Al5Cu5Y2 (space group #47) / r2SCAN / average Bader charge of Y: 1.67 e / average Bader charge of Cu: -1.40 e / average Bader charge of Al: 0.74 e
Ni3Mg2Ge2 (space group #51) / r2SCAN / average Bader charge of Mg: 1.60 e / average Bader charge of Ni: -0.60 e / average Bader charge of Ge: -0.71 e